ZnGa2S4 in Ama2, #40 was studied in PET-MAD-S 1.6 (machine-learned potential), where its E − E(I-4 ordering) equals 19.87 meV per atom.

SrCaZrTiO6 in P4/n, #85 was studied in rigid-ion Morse (force field), where its E − E(I-4 ordering) equals 0.354 meV per atom.

InGaAl2N4 in Ama2, #40 was studied in GGA-PBE, where its E − E(I-4 ordering) equals 3.330 meV per atom.

Within B3LYP, In2GaAlN4 in Aem2, #39 (remark: doubtful: it includes the strain energy of another functional's geometry) is found to have an E − E(I-4 ordering) of 8.344 meV per atom.

Within LDA, CdIn2Te4 in Fmm2, #42 (remark: doubtful: it includes the strain energy of another functional's geometry) is found to have an E − E(I-4 ordering) of 1.794 meV per atom.

Ag2GaAlS4 in Aem2, #39 was studied in r2SCAN+rVV10, where its E − E(I-4 ordering) equals 67.10 meV per atom.

HgGa2S4 in Fmm2, #42 was studied in GGA-PBE (remark: doubtful: it includes the strain energy of another functional's geometry), where its E − E(I-4 ordering) equals 5.079 meV per atom.

Within GGA-PBE, Mg2SnSiN4 in Ama2, #40 (remark: doubtful: it includes the strain energy of another functional's geometry) is found to have an E − E(I-4 ordering) of 61.03 meV per atom.

ZnIn2Se4 in Fmm2, #42 was studied in PBEsol+U (remark: doubtful: it includes the strain energy of another functional's geometry), where its E − E(I-4 ordering) equals 1.507 meV per atom.

Cu2ZnSnSe4 in Ama2, #40 was studied in PET-OMat-S (machine-learned potential), where its E − E(I-4 ordering) equals 54.39 meV per atom.

Ag2ZnSiSe4 in C2, #5 (C2 configuration) was studied in WC (remark: doubtful: it includes the strain energy of another functional's geometry), where its E − E(I-4 ordering) equals 90.12 meV per atom.